DFT results

r2SCAN+rVV10 predicts that a neutral indium vacancy (VIn) in InLaO (P4/nmm) (In-rich) has an E_f of 0.9 eV.

r2SCAN gives a neutral zinc vacancy (VZn) in Zn2SrN2 (P-3m1) (Zn-rich) an E_f of 2.3 eV.

r2SCAN+rVV10 gives a neutral germanium vacancy (VGe) in CuGeAsTe (R3m) (Ge-rich) an E_f of 0.8 eV.

r2SCAN+U gives a neutral nickel vacancy (VNi) in Ni2MgO3 (Immm) (Ni-rich) an E_f of 3.9 eV.

r2SCAN+U predicts that a neutral manganese vacancy (VMn) in Sr2MnP3O11 (P21/c) (Mn-rich) has an E_f of 8.5 eV.

r2SCAN+rVV10 gives a neutral sulfur vacancy (VS) in InHg2CuS4 (Pmn21) (S-rich) an E_f of 1.6 eV.

r2SCAN gives a neutral O vacancy in ZnRu4O10 (P42/mnm) (O-rich) an E_f of 3.0 eV.

r2SCAN predicts that a neutral copper vacancy (VCu) in Al6Cu4La (P-6m2) (Cu-rich) has an E_f of 1.2 eV.

r2SCAN predicts that a neutral sulfur vacancy (VS) in Al2BaGeS6 (P1) (S-rich) has an E_f of 1.9 eV.

r2SCAN+rVV10 gives a neutral selenium vacancy (VSe) in AlCdSbSe (R3m) (Se-rich) an E_f of 3.4 eV.

r2SCAN+rVV10 predicts that a neutral Se vacancy in Ag2HgSnSeS3 (P1) (Se-rich) has an E_f of 1.3 eV.

r2SCAN+rVV10 gives a neutral silver vacancy (VAg) in MgAg2SiTe4 (I-42m) (Ag-rich) an E_f of 0.3 eV.

r2SCANh predicts that a neutral N vacancy in Nb3GaN (Cmcm) (N-rich) has an E_f of 3.0 eV.